DFT results

We ran r2SCAN+rVV10 with HSE06 band edges on the GeAsSe (001)/ferroelectric orthorhombic HfO2 (100) interface, coincidence cell 2 and found that its valence band offset Ev(film) − Ev(substrate) is 1.94 eV and its conduction band offset Ec(film) − Ec(substrate) is -1.83 eV.